Within HSE06+BSE, molybdic anhydride-II (-1.5% [001] uniaxial strain) is found to have an exciton binding energy (lowest direct state) of 1.191 eV, an energy of the lowest optically active exciton of 3.400 eV and a n(589 nm) with excitonic effects of 2.452. Experiment gives unstrained MoO3 (Pnma) a refractive index of 2.3.
beryllium monoxide (BeO) (#136) (+4.5% [100] uniaxial strain) was studied in HSE06+BSE, where its exciton binding energy (lowest direct state) equals 0.673 eV, its energy of the lowest optically active exciton equals 8.262 eV and its n(589 nm) with excitonic effects equals 1.758. When unstrained BeO (hexagonal, P63mc) is measured, the refractive index is 1.719 (293 K). When unstrained BeO (wurtzite, P63mc) is measured, the exciton binding energy is 175 meV.
BiSrCsBr6 (#149) was studied in HSE06+BSE, where its exciton binding energy (lowest direct state) equals 1.279 eV, its energy of the lowest optically active exciton equals 3.225 eV and its n(589 nm) with excitonic effects equals 2.055.
Within HSE06+BSE, SrCl2 (P-3m1) is found to have an exciton binding energy (lowest direct state) of 0.757 eV, an energy of the lowest optically active exciton of 5.710 eV and a n(589 nm) with excitonic effects of 1.791. In the lab, SrCl2 (Fm-3m) shows a refractive index of 1.6.